DFT results

In the lab, AuIn2 (Fm-3m) shows a density of 10.3 g/cm³. r2SCAN predicts that AuIn2 in Pnma, No. 62 has a unit-cell edge length a of 7.522 Å, a length of lattice vector b of 4.174 Å, a cell length c of 8.617 Å, a ρ of 10.47 g/cc, an average nearest-neighbour interatomic distance of 2.823 Å and a shortest Au–neighbor distance in the first coordination shell of 2.750 Å. HSE06 gives La2YScO6 in P-6m2, No. 187 a computed lowest direct bandgap of 3.030 eV and a hole effective mass m_h* harmonically averaged over directions of 1.565 m_0.